DFT results

At the PW6B95-D3(BJ)//ωB97X-D3(BJ) level, the vapor-phase ligand metathesis of SiH₃N(CH₃)₂ with SiCl₄ giving SiH₂ClN(CH₃)₂ and SiHCl₃ (remark: not checked against measurements) shows a Δ_rH(298 K) of -27.1 kJ/mol.
At the CCSD(T)//PBE0-D3(BJ) level, the gas-phase reaction Co(MeCp)(cod) + NH3 → Co(NH2)(cod) + MeCpH (cod: 1,5-cyclooctadiene) (remark: not checked against measurements; a ground state's spin is unsure) shows a ΔH_rxn at 298 K of 237.0 kJ/mol.
According to r2SCAN-D4//ωB97X-D3(BJ), the gas-phase reaction between SiBr₄ and atomic H yielding SiBr₃ and HBr by abstraction has a Δ_rH(298 K) of -6.9 kJ/mol.
At the CCSD(T)//PBE0-D3(BJ) level, the gas-phase reaction WO2(NMe2)2 → WO2H(NMe2) + MeN=CH2 (remark: not checked against measurements) shows a ΔH_rxn at 298 K of 170.0 kJ/mol.
At the PBE0-D3(BJ) level, the gas-phase reaction In(NHtBu)3 → In(NH2)(NHtBu)2 + Me2C=CH2 (remark: not checked against measurements) shows a ΔH_rxn at 298 K of 68.4 kJ/mol and a reaction entropy change at 298 K, 1 bar of 198 J/(mol K).
According to CCSD(T)//PBE0-D3(BJ), the gas-phase reaction AlH2F → AlH2 + F (remark: not checked against measurements) has a Δ_rH(298 K) of 663.0 kJ/mol.
At the PW6B95-D3(BJ)//ωB97X-D3(BJ) level, the gas-phase oxidative addition Co(CH2CHCH2)(CO)2 + SiH4 → CoH(CH2CHCH2)(SiH3)(CO)2 (remark: the same calculation in ωB97M-V missed its lab check on transition metals' reaction enthalpies; the bond is only partly broken in the product) shows a Δ_rH(298 K) of -17.1 kJ/mol.
According to ωB97M-V//PBE0-D3(BJ), the gas-phase reaction SiH3(nBu) → SiH4 + C4H8 (C4H8: 1-butene) (remark: not checked against measurements) has a ΔH_rxn at 298 K of 114.7 kJ/mol, a reaction Gibbs energy, Δ_rG, at T = 298 K and p = 1 bar of 73 kJ/mol, a reaction Gibbs energy, Δ_rG, at T = 500 K and p = 1 bar of 44 kJ/mol and a reaction Gibbs energy, Δ_rG, at T = 700 K and p = 1 bar of 14 kJ/mol.
According to ωB97M-V//PBE0-D3(BJ), the gas-phase reaction Y(OMe)3 + NH3 → Y(NH2)(OMe)2 + MeOH (remark: not checked against measurements) has a ΔH_rxn at 298 K of 78.3 kJ/mol, a reaction Gibbs energy, Δ_rG, at T = 298 K and p = 1 bar of 79 kJ/mol, a reaction Gibbs energy, Δ_rG, at T = 500 K and p = 1 bar of 78 kJ/mol and a reaction Gibbs energy, Δ_rG, at T = 700 K and p = 1 bar of 77 kJ/mol.
According to optB88-vdW//PBE0-D3(BJ), the gas-phase reaction SiClI3 → SiClI + I2 (remark: not checked against measurements) has a Δ_rH(298 K) of 244.9 kJ/mol.
At the ωB97M(2)//PBE0-D3(BJ) level, the gas-phase reaction Mg(OEt)2 → Mg(OH)(OEt) + C2H4 (remark: not checked against measurements) shows a ΔH_rxn at 298 K of 52.8 kJ/mol.
According to r2SCAN-D4//PBE0-D3(BJ), the gas-phase reaction Al(acac)3 + H2O → Al(OH)(acac)2 + Hacac (acac: acetylacetonato) (remark: not checked against measurements) has a ΔH_rxn at 298 K of 81.0 kJ/mol.